First-principles data

compound  symmetry  method  heat of formation [eV atom⁻¹]
Ba4O6Zr  R-3c, no. 167  DFT (PBEsol)  -2.92